* amorphous InGaZnO4 generated with a cooling rate of 270 K/ps, In atom (neighbours O at 2.11, 2.12, 2.12, 2.17 and 2.21 Å; nearest metal Zn at 3.13 Å; 4.8 Å from the defect) at an O vacancy (charge +1; the missing O was bonded to 1 In, 1 Ga and 2 Zn; nearest metals Ga at 1.9 Å, In at 2.2 Å, Zn at 2.4 Å, Zn at 2.6 Å and Ga at 3.4 Å): HSE06 on r2SCAN geometries (remark: not checked against measurements; a learned potential made the glass; this method's Ga and In couplings were 30 to 70% too small in two measured radicals; the isotropic part lacks core polarization; this form is never the stable one in HSE06) isotropic part of the ¹¹⁵In hyperfine tensor 42.0 MHz, smallest-magnitude eigenvalue of the In-115 hyperfine matrix 40.1 MHz, ¹¹⁵In hyperfine interaction along the principal axis of second-strongest coupling 40.2 MHz, largest-magnitude eigenvalue of the In-115 hyperfine matrix 45.6 MHz
* a-In-Ga-O (cation ratio In:Ga = 1:2), In atom (neighbours O at 2.11, 2.12, 2.12 and 2.30 Å; nearest metal Ga at 2.88 Å; 3.34 Å from the defect) at an O vacancy holding one H (charge 0; as H on metal; the missing O was bonded to 1 In and 2 Ga; nearest metals Ga at 1.6 Å, Ga at 1.7 Å, In at 2.9 Å, Ga at 3.1 Å and Ga at 3.2 Å): DFT-r2SCAN (remark: not checked against measurements; a learned potential made the glass; this method's Ga and In couplings were 30 to 70% too small in two measured radicals; the isotropic part lacks core polarization; this form is never the stable one in HSE06) isotropic part of the ¹¹⁵In hyperfine tensor 1266 MHz, smallest-magnitude eigenvalue of the In-115 hyperfine matrix 1203 MHz, ¹¹⁵In hyperfine interaction along the principal axis of second-strongest coupling 1208 MHz, largest-magnitude eigenvalue of the In-115 hyperfine matrix 1386 MHz
* a-InGaZnO (In:Ga:Zn = 3:1:1), metal with the most spin at an O vacancy (charge +1): LAK on r2SCAN geometries (remark: not checked against measurements; a learned potential made the glass; the isotropic part lacks core polarization; such forms are almost never the stable ones; some sites may ionize in a larger cell; some sites aren't minima in HSE06) isotropic ¹¹⁵In hyperfine coupling (mean over 16 sites where that is In) 2481 MHz, isotropic hyperfine coupling constant (hfcc) of indium-115, minimum for the 16 sites in which that atom is indium 1148 MHz, highest ¹¹⁵In Fermi contact hyperfine coupling over 16 sites where the metal in question is In 6808 MHz, scatter (1σ) of the isotropic ¹¹⁵In hyperfine coupling (over 16 sites where that is In) 1416 MHz, isotropic ¹¹⁵In hyperfine coupling (mean over the 12 sites where it's bonded to 4 O) 2391 MHz, isotropic ¹¹⁵In hyperfine coupling (mean over the 3 sites where it's bonded to 5 O) 1396 MHz
* a-In-Zn-O (cation ratio In:Zn = 1:1), In atom (neighbours O at 2.11, 2.15, 2.26, 2.31 and 2.38 Å; nearest metal Zn at 2.92 Å; 5.19 Å from the defect) with the most spin in its sphere at an O vacancy holding one H (charge 0; as H on metal; the missing O was bonded to 2 In and 2 Zn; nearest metals In at 2.0 Å, Zn at 2.1 Å, In at 2.2 Å, Zn at 2.3 Å and Zn at 3.0 Å): LAK on r2SCAN geometries (remark: not checked against measurements; a learned potential made the glass; it may ionize in a larger cell; the isotropic part lacks core polarization; this form is never the stable one in HSE06) isotropic part of the ¹¹⁵In hyperfine tensor 1907 MHz, smallest-magnitude eigenvalue of the In-115 hyperfine matrix 1830 MHz, ¹¹⁵In hyperfine interaction along the principal axis of second-strongest coupling 1835 MHz, largest-magnitude eigenvalue of the In-115 hyperfine matrix 2056 MHz
* amorphous In-Zn oxide (In:Zn = 1:3), In atom (neighbours O at 2.09, 2.14, 2.20, 2.21 and 2.41 Å; nearest metal Zn at 3.12 Å; 2.09 Å from the defect) at an O vacancy (charge +1; the missing O was bonded to 2 In and 2 Zn; nearest metals Zn at 1.8 Å, In at 2.1 Å, Zn at 2.2 Å, In at 2.9 Å and Zn at 3.0 Å): DFT-r2SCAN (remark: not checked against measurements; a learned potential made the glass; it may ionize in a larger cell; this method's Ga and In couplings were 30 to 70% too small in two measured radicals; the isotropic part lacks core polarization; this form is never the stable one in HSE06) isotropic part of the ¹¹⁵In hyperfine tensor 1135 MHz, smallest-magnitude eigenvalue of the In-115 hyperfine matrix 1095 MHz, ¹¹⁵In hyperfine interaction along the principal axis of second-strongest coupling 1098 MHz, largest-magnitude eigenvalue of the In-115 hyperfine matrix 1213 MHz